First-principles data

harmonic transition-state theory on r2SCAN+rVV10//rev-vdW-DF2 run on reaction Ru(EtCp)(dmpd)* → Ru(dmpd)* + (EtCp)* on Ru(0001) precovered with 5.0 H per nm², 1.59 nm² cell, dmpd: 2,4-dimethylpentadienyl (remark: the same calculation in rev-vdW-DF2 missed its lab check on clean surfaces' barriers; the search may have missed a lower arrangement of the layer; any barrier to entering the layer is left out; DFT didn't follow the whole path; the saddle is mainly another motion than the bond's breaking; may be too fast, as any rise to the separated fragments isn't counted) finished: log10 of the reactive sticking coefficient at 300 °C, neglecting site blocking by the layer = 0.0
harmonic transition-state theory on r2SCAN+rVV10//rev-vdW-DF2 run on reaction NiCp2* → Ni(cyclo[CCHCHCHCH])(Cp)* + H* on Ni/Si-terminated NiSi(111) precovered with 1.3 (Cp) per nm², supercell area of 1.54 nm² (remark: the same calculation in rev-vdW-DF2 missed its lab check on clean surfaces' barriers; any barrier to entering the layer is left out; may be too fast, as any rise to the separated fragments isn't counted) finished: log10 of the reactive sticking coefficient at 300 °C, neglecting site blocking by the layer = 0.0
harmonic transition-state theory on rev-vdW-DF2 run on SiH2I2(ads) → SiH2I(ads) + I(ads) on MoSi2(112) (tetragonal, Si termination, O precoverage 12.1 nm⁻²), supercell area of 1.24 nm² (remark: this method missed its lab check on clean surfaces' barriers; the layer has a lower arrangement that the search missed; the barrier may be too high, as the path starts above the reactants' lowest state; the surface itself rearranges; the layer rearranges into a higher form than its reference, and a lower one may exist; may include a further rebuilding of the surface) finished: log10 of the reactive sticking coefficient at 300 °C, neglecting site blocking by the layer = -29.4
harmonic transition-state theory on r2SCAN+rVV10//rev-vdW-DF2 run on N2H4* → 2 NH2* on acac-precovered Rh(111) (1.9 acac/nm²), 1.57 nm² cell, acac: acetylacetonate (remark: the same calculation in rev-vdW-DF2 missed its lab check on clean surfaces' barriers; any barrier to entering the layer is left out; the slab's lower magnetic state isn't used) finished: log10 of the reactive sticking coefficient at 300 °C, neglecting site blocking by the layer = 0.0
harmonic transition-state theory on RPBE//rev-vdW-DF2 run on reaction Cu(hfac)2* → Cu(hfac)* + hfac* on Al-terminated θ-CuAl2(001) precovered with 3.8 CH3 per nm², 1.83 nm² cell, hfac: hexafluoroacetylacetonate (remark: the saddle has no imaginary mode on a rigid slab; the surface itself rearranges; the search may have missed a lower arrangement of the layer; may be too fast, as any rise to the separated fragments isn't counted) finished: log10 of the reactive sticking coefficient at 300 °C, neglecting site blocking by the layer = 0.0
harmonic transition-state theory on optB88-vdW//rev-vdW-DF2 run on the reaction Si2H6* → SiH3SiH2* + H* on Si-terminated Mo3Si(110) (remark: the same calculation in rev-vdW-DF2 missed its lab check on barriers; the barrier may be too low, as DFT didn't follow the whole path) finished: log10 of the reactive uptake coefficient per gas-surface collision at T = 300 °C = 0.0
harmonic transition-state theory on optB88-vdW//rev-vdW-DF2 run on the reaction Mo(C6H6)2* → Mo(cyclo[CCHCHCHCHCH])(C6H6)* + H* on Mo(110) precovered with 11.4 O per nm², 1.75 nm² cell (remark: the same calculation in rev-vdW-DF2 missed its lab check on clean surfaces' barriers; the layer has a lower arrangement that the search missed; the barrier may be too high, as the path starts above the reactants' lowest state; the layer rearranges into a higher form than its reference, and a lower one may exist) finished: log10 of the reactive sticking coefficient at 300 °C, neglecting site blocking by the layer = 0.0
harmonic transition-state theory on rev-vdW-DF2 run on reaction Ru(acac)3* → Ru(acac)2* + acac* on Al-terminated RuAl(100) precovered with 1.2 acac per nm², 1.61 nm² cell, acac: acetylacetonate (remark: this method missed its lab check on clean surfaces' barriers; the path may rise further; any barrier to entering the layer is left out; only an estimate, as no saddle converged; may be too fast, as any rise to the separated fragments isn't counted) finished: log10 of the reactive sticking coefficient at 300 °C, neglecting site blocking by the layer = 0.0
harmonic transition-state theory on optB88-vdW//rev-vdW-DF2 run on the reaction AlH3(N(CH3)3)* → AlH2(N(CH3)3)* + H* on Ir(111) precovered with 11.6 Al per nm², 1.03 nm² cell (remark: the same calculation in rev-vdW-DF2 missed its lab check on clean surfaces' barriers; the surface itself rearranges; the search may have missed a lower arrangement of the layer; no saddle, as the path falls straight to the products; may be too fast, as any rise to the separated fragments isn't counted) finished: log10 of the reactive uptake coefficient per gas-surface collision at T = 300 °C = 0.0
harmonic transition-state theory on RPBE//rev-vdW-DF2 run on reaction Ti(C6H6)2* → Ti(cyclo[CCHCHCHCHCH])(C6H6)* + H* on Si-terminated C54-TiSi2(111) precovered with 15.4 Si per nm², supercell area of 1.82 nm² (remark: the barrier may be too high, as the path starts above the reactants' lowest state; the layer is metastable; the barrier may be too low, as DFT didn't follow the whole path) finished: log10 of the reactive uptake coefficient per gas-surface collision at T = 300 °C = -16.0
harmonic transition-state theory on RPBE//rev-vdW-DF2 run on H elimination from adsorbed cyclo[CH2CH2CH2CHCH] to adsorbed cyclo[CH2CH2CHCHCH] plus adsorbed H on the Al-terminated Al3Ti(110) surface finished: log10 of the reactive uptake coefficient per gas-surface collision at T = 300 °C = -16.0
harmonic transition-state theory on RPBE//rev-vdW-DF2 run on the reaction SiI3OC(CH3)(CHC(CH3)(O))* → SiI2OC(CH3)(CHC(CH3)(O))* + I* on Co/Si-terminated CoSi(100) finished: log10 of the reactive uptake coefficient per gas-surface collision at T = 300 °C = -5.5
harmonic transition-state theory on RPBE//rev-vdW-DF2 run on the reaction CH3CH2CH2CH3* → CH3CH2CH2CH2* + H* on Al-terminated γ-TiAl(110) finished: log10 of the reactive uptake coefficient per gas-surface collision at T = 300 °C = -19.5
harmonic transition-state theory on optB88-vdW//rev-vdW-DF2 run on the reaction Al(CH3CH(CH2)CH3)3* → Al(CH3CH(CH2)CH3)2* + CH3CH(CH2)CH3* on Al/Ni-terminated NiAl(110) precovered with 1.8 (Cp) per nm², 1.64 nm² cell (remark: the same calculation in rev-vdW-DF2 missed its lab check on clean surfaces' barriers; the saddle has no imaginary mode on a rigid slab; getting through the layer probably has a higher barrier; may be too fast, as any rise to the separated fragments isn't counted) finished: log10 of the reactive sticking coefficient at 300 °C, neglecting site blocking by the layer = 0.0